W₃CrB₄ (space group Imm2, no. 44) was studied in r²SCAN, where its cell volume per atom equals 9.9 Å³/atom.
Within PET-OMat-S (machine-learned potential), Cs₄Mg₂Cd₂Sb₃As (space group Fmm2, no. 42) (pressurized to 0.5 GPa) is found to have a cell volume per atom of 35.5 Å³/atom.
ZrIrGa5 (space group P4/mmm) (+2% biaxial strain in the (001) plane) was studied in PBEsol, where its cell volume per atom equals 17.1 Å³/atom.
Rh3AgCu2Al2 (space group Pmmm) (+1.6% uniaxial strain along [010]) was studied in r2SCAN+SOC, where its cell volume per atom equals 13.5 Å³/atom.
Hf₃C₂ (space group P4/mbm, no. 127) was studied in PET-OMat-S (machine-learned potential), where its cell volume per atom equals 13.6 Å³/atom.
AlMn (space group P4/mmm, no. 123) (+2.4% (001) biaxial strain) was studied in PBEsol (remark: not the ground state), where its cell volume per atom equals 12.6 Å³/atom.
Within HSEsol, TaNbCo3Cu (space group R3m) (remark: doubtful: a missing or small moment may come from starting with too little spin, or none) is found to have a cell volume per atom of 12.3 Å³/atom.
Ti3Pd5 (space group P4/mmm) was studied in HSE06, where its cell volume per atom equals 15.3 Å³/atom.
AgMg₅ (space group I4/mcm, no. 140) was studied in PET-MAD-S 1.6 (machine-learned potential), where its cell volume per atom equals 22.5 Å³/atom.
PtPdSi (space group Amm2, no. 38) (+3% uniaxial strain parallel to [100]) was studied in PBEsol, where its cell volume per atom equals 14.2 Å³/atom.
TaRh2Al (space group P4/mmm) (-2% uniaxial strain along [110]) was studied in PBEsol, where its cell volume per atom equals 14.2 Å³/atom.
HfSiC2 (space group P3m1) was studied in r²SCAN, where its cell volume per atom equals 13.1 Å³/atom.